{"compound": "Na2CuO2", "space_group": "I4/mmm, #139", "method": "SevenNet-l3i5 (machine-learned potential)", "remark": "without LO-TO splitting", "highest zone-center phonon frequency [cm⁻¹]": 738}
{"compound": "AlB2-type vanadium diboride", "space_group": "P6/mmm, #191", "system": "+2.25% shear, axes [0001] and [11-20]", "method": "DFT-PBE", "calculated band gap [eV]": 0.00, "measured": "unstrained VB2 (P6/mmm): band gap = 0 eV (a metal, no gap)"}